First-principles data

Hg₄SeSTe₂ in Pm by DFT (LDA) => ΔE_mix vs. P3m1 Hg₂SeTe and P3m1 Hg₂STe -0.509 meV/atom